* La4Se3O4 (space group Amm2), Sb substituting for Se (13-fold site), 1 in 9: r²SCAN (remark: doubtful) total spin magnetic moment of the cell 0.333 μ_B, maximum local spin moment 0.063 μ_B